[r2SCAN meta-GGA] C2 Hf1 Si1 (Pmc2_1, no. 26) (remark: doubtful): formation energy = -0.31 eV per atom
[PET-OMat-S (machine-learned potential)] HfTi2N2 (Immm): formation energy = -1.57 eV per atom
[MACE-MPA-0+D3(BJ) (machine-learned potential)] HfO2 (Pmn21): formation energy = -3.77 eV per atom; vs experiment: HfO2 (phase not stated): formation enthalpy -271.5 kcal/mol (298 K)
[r²SCAN+rVV10] Pd4 Si1 (Cmmm, no. 65): formation energy = -0.47 eV per atom